Crystal; Symmetry; Functional; Result
orthorhombic BaAg5In7; Imm2; DFT (r2SCAN); "electron occupation of the 5p subshell per indium atom 2.2; occupied In 5p band centre relative to EF -3.25 eV"
monoclinic MnPaO5; C2/c; DFT (r2SCAN); "electron occupation of the 3d subshell per manganese atom 4.7; occupied Mn 3d band centre relative to EF -3.46 eV; electron occupation of the 6d subshell per protactinium atom 1.5; occupied Pa 6d band centre relative to EF -3.15 eV; electron occupation of the 5f subshell per protactinium atom 1.5; occupied Pa 5f band centre relative to EF -1.90 eV"
tetragonal Y2MgAu4In; P4/mmm; DFT (r2SCAN); "electron occupation of the 4d subshell per yttrium atom 2.4; occupied Y 4d band centre relative to EF -2.85 eV; electron occupation of the 5d subshell per gold atom 9.6; occupied Au 5d band centre relative to EF -4.87 eV; electron occupation of the 5s subshell per indium atom 1.3; occupied In 5s band centre relative to EF -5.78 eV"
orthorhombic DyFe6Ga6; Immm; DFT (r2SCAN); "electron occupation of the 4p subshell per gallium atom 2.3; occupied Ga 4p band centre relative to EF -3.50 eV"
monoclinic Na2PaPuSe4; P2/m; r²SCAN+rVV10; "electron occupation of the 4p subshell per selenium atom 4.6; occupied Se 4p band centre relative to EF -3.65 eV"
triclinic C15H13Cl2NOS; P-1; r²SCAN+rVV10; "electron occupation of the 2p subshell per nitrogen atom 3.0; occupied N 2p band center relative to the valence band maximum -5.10 eV; electron occupation of the 3p subshell per sulfur atom 3.7; occupied S 3p band center relative to the valence band maximum -4.37 eV; electron occupation of the 3p subshell per chlorine atom 5.0; occupied Cl 3p band center relative to the valence band maximum -4.40 eV"
monoclinic Ti4Ta5Nb4; C2/m; DFT (r2SCAN); "electron occupation of the 3d subshell per titanium atom 2.8; occupied Ti 3d band centre relative to EF -1.19 eV; electron occupation of the 5d subshell per tantalum atom 4.0; occupied Ta 5d band centre relative to EF -1.69 eV; electron occupation of the 4d subshell per niobium atom 4.4; occupied Nb 4d band centre relative to EF -1.65 eV"
rhombohedral Pt4Ga3Al; R3; DFT (r2SCAN); "electron occupation of the 5d subshell per platinum atom 9.0; occupied Pt 5d band centre relative to EF -3.81 eV; electron occupation of the 4s subshell per gallium atom 1.1; occupied Ga 4s band centre relative to EF -7.53 eV; electron occupation of the 4p subshell per gallium atom 2.2; occupied Ga 4p band centre relative to EF -4.66 eV"